First-principles data

We ran r2SCAN ΔSCF on HSE06 geometries on a Hf atom (bonded to 5 O at 1.96 to 2.17 Å and 1 Si at 3.08 Å; 1.9 Å from the defect's centre; 2.1 Å into the amorphous HfO2 from the interface) at an O vacancy (charge 0; 1.0 Å into the amorphous HfO2 from the interface) in a stack of HfO2 on Si(001) (remark: atoms' shifts narrowly missed their lab check; one small model of the interface; a final state kept from drawing electrons into an empty level; the frozen core made Hf's shifts 21% too large in test molecules) and found that its ΔBE(Hf 4f) vs. the interior mean of defect-free amorphous HfO2 is -0.08 eV.